First-principles data

r2SCAN gives SrCa2NAs (P4/mmm, No. 123) (remark: without LO-TO splitting) a top optical phonon of 347 cm⁻¹. r2SCAN+D3(BJ)-ATM gives scandium aluminate (R-3c, No. 167) a hole mass (harmonic mean over directions) of 0.937 m_e. PET-OMAD-S (machine-learned potential) gives Cs2AgAs (Cmcm, No. 63) a lowest optical phonon at the zone centre (negative if imaginary) of 41.53 cm⁻¹. PBEsol predicts that thallium hexafluorophosphate (R-3, No. 148) has a bulk modulus of 14 GPa. BEEF-vdW gives Sc3S2 (R-3m, No. 166) an energy of formation of -1.5 eV per atom. mBEEF gives Y2NiP (Amm2, No. 38) an energy of formation of -1.0 eV per atom. SevenNet-l3i5+D3(BJ) (machine-learned potential) predicts that Hg2Zn3Se4Te (R3m, No. 160) (biaxially strained by +1% in the (0001) plane, cell otherwise fixed) has an energy relative to the unstrained cell of 1.914 meV/atom and a mean in-plane stress, positive in tension of 1.132 GPa. PBEsol gives Na2AcScSe4 (P2/m, No. 10) a transverse speed of sound in a polycrystal of 2.139 km/s and an elastic Debye temperature of 238.0 K. r2SCAN predicts that YInSSe (R3m, No. 160) has a hole mass (harmonic mean over directions) of 0.349 m_e, a shear modulus (Hill average) of 16.10 GPa, a Young's modulus (Hill average) of 40.89 GPa, an elastic constant C11 of 69.65 GPa and an elastic constant C12 of 21.04 GPa. LDA gives Na2SrMgBi2 (P-4m2, No. 115) an energy of formation of -0.5 eV per atom. r2SCAN+D3(BJ) gives K4SeS3 (P3m1, No. 156) a calculated band gap of 1.7 eV. r2SCAN predicts that Ti2FeIr2PtAl2 (P-4m2, No. 115) has an energy of formation of -0.9 eV per atom. HSE06 predicts that MgWS4 (P2/c, No. 13) (biaxially strained by -4.5% in the (100) plane, cell otherwise fixed) has a calculated smallest direct gap of 0.434 eV, an energy relative to the unstrained cell of 47.20 meV/atom and a mean in-plane stress, positive in tension of -9.111 GPa. SOGGA gives BaSr5SSe3Te2 (Cm, No. 8) (-0.8% [100] uniaxial strain) a volume of 32 Å³ per atom. SevenNet-0 (machine-learned potential) gives TiCrSi3C5 (P3m1, No. 156) an energy of formation of -0.1 eV per atom. AM05 gives Rb2H2Se (C2/c, No. 15) a calculated smallest direct gap of 3.254 eV. r2SCAN gives MgLaAu2Zn2 (P-3m1, No. 164) a resistivity times mean free path, ρλ (along c) of 18.22 10⁻¹⁶ Ω m². rVV10 gives O1-nickel dioxide (remark: without LO-TO splitting) a top optical phonon of 617 cm⁻¹. PBEsol predicts that ScGaCu2O4 (P-6m2, No. 187) (superlattice, 2/2 stacking) has a shear modulus (Hill average) of 49.92 GPa, a Young's modulus (Hill average) of 135.1 GPa, a Poisson's ratio (Hill average) of 0.353, a longitudinal speed of sound in a polycrystal of 6.397 km/s, a transverse speed of sound in a polycrystal of 3.046 km/s and an elastic Debye temperature of 448.1 K. PBEsol predicts that Ge2Si7C (R3m) has a density of states within about 0.2 eV of the Fermi level of 0.096 states/eV per atom. r2SCAN gives In4PAsSb2 (Pmm2, No. 25) ((001)-plane biaxial strain: +0.5%) a volume of 31 Å³ per atom. PBEsol gives Na2TlInF6 (R3, No. 146) ([0001]–[11-20] shear strain: +1.5%) a static permittivity of 8. PBEsol predicts that BaMgTiSe4 (P4/nbm, No. 125) has a mean electron mass of 1.68 electron masses. vdW-DF-cx predicts that HgGaSSe (R3m, No. 160) has a density of states within about 0.2 eV of the Fermi level of 0.563 states/eV per atom.